According to PBE, Zn3In (I4/mmm) has a D(E) averaged from about 0.2 eV below to about 0.2 eV above E$_F$ of 0.304 states/eV per atom and an average band velocity magnitude at E$_F$ of 15.07 10⁵ m/s.
According to PBEsol, a 2D slab of PbHgSe$_2$ (-0.75% biaxial strain in its plane) has an effective mass of electrons of 0.06 mₑ.
At the Stillinger-Weber (force field) level, Cd$_2$Hg$_6$S$_5$Se$_3$ (P3m1) shows a Voigt–Reuss–Hill shear modulus of 25.22 GPa, an E$_{VRH}$ of 66.54 GPa, a C$_{11}$ of 97.07 GPa, a C$_{12}$ of 45.28 GPa, a C$_{13}$ of 41.33 GPa and a C$_{33}$ of 101.6 GPa.
According to MACE-MPA-0 (machine-learned potential), trigonal selenium (at 1.5 GPa) (remark: doubtful: it includes the strain energy of another functional's geometry) has a ΔH relative to P3121 of -0.09 meV per atom.